m-ZrO<sub>2</sub>, Ti-vacancy pair (Ti<sub>Zr</sub>–Va<sub>O</sub>), charge -1, spin 1/2, on the O site with 3 Zr at a mean 2.09 Å, about C1 symmetry, nucleus: O with 3 Zr at 2.12 to 2.20 Å and 1 Ti at 2.40 Å, 2.4 Å from the atom with the most spin
functional: HSE06 hybrid DFT
principal ¹⁷O hyperfine value (smallest in size): -5.23 MHz
principal ¹⁷O hyperfine value (middle in size): -6.28 MHz
principal ¹⁷O hyperfine value (largest in size): -7.67 MHz
core-polarization part of the isotropic ¹⁷O hyperfine coupling: 0.01 MHz

m-HfO<sub>2</sub>, Al-Cu pair (Al<sub>Hf</sub>–Cu<sub>i</sub>), charge +1, spin 1/2, about C1 symmetry, nucleus: O with 1 Cu at 1.95 Å and 3 Hf at 2.14 to 2.23 Å, 1.95 Å from the atom with the most spin
functional: HSE06 hybrid DFT
principal ¹⁷O hyperfine value (smallest in size): -23.6 MHz
principal ¹⁷O hyperfine value (middle in size): -23.7 MHz
principal ¹⁷O hyperfine value (largest in size): -68.7 MHz
core-polarization part of the isotropic ¹⁷O hyperfine coupling: 11.8 MHz

theta-Al2O3 [C2/m], F on O's site next to F on O's site, charge +1, spin 1/2, on the O site with 3 Al at a mean 1.83 Å and the O site with 3 Al at a mean 1.79 Å, about C1 symmetry, nucleus: O with 4 Al at 1.76 to 1.98 Å, 1.76 Å from the atom with the most spin
functional: HSE06 hybrid DFT
remark: this charge is never the stable one
principal ¹⁷O hyperfine value (smallest in size): -51.5 MHz
principal ¹⁷O hyperfine value (middle in size): -51.9 MHz
principal ¹⁷O hyperfine value (largest in size): -71.4 MHz
core-polarization part of the isotropic ¹⁷O hyperfine coupling: 4.12 MHz

ZrHfO<sub>4</sub> [#7], Y-vacancy pair (Y<sub>Hf</sub>–Va<sub>O</sub>), polar orthorhombic phase, Hf and Zr in alternate (001) planes, charge 0, spin 1/2, on the O site with 2 Hf and 1 Zr at a mean 2.11 Å, about C1 symmetry, nucleus: O with 2 Hf at 2.08 to 2.34 Å and 2 Zr at 2.17 to 2.22 Å, 2.22 Å from the atom with the most spin
functional: HSE06 hybrid DFT
principal ¹⁷O hyperfine value (smallest in size): -8.56 MHz
principal ¹⁷O hyperfine value (middle in size): -8.72 MHz
principal ¹⁷O hyperfine value (largest in size): -21.9 MHz
core-polarization part of the isotropic ¹⁷O hyperfine coupling: 2.84 MHz

MgO [Fm-3m], F on O's site next to Sc on Mg's site, charge 0, spin 1, about Cs symmetry, nucleus: O with 6 Mg at 2.10 to 2.14 Å, 3.59 Å from the atom with the most spin, mean of 2 alike
functional: HSE06 hybrid DFT
remark: the ground state is unsure
principal ¹⁷O hyperfine value (smallest in size): -17.3 MHz
principal ¹⁷O hyperfine value (middle in size): -17.3 MHz
principal ¹⁷O hyperfine value (largest in size): -20.3 MHz
core-polarization part of the isotropic ¹⁷O hyperfine coupling: 0.34 MHz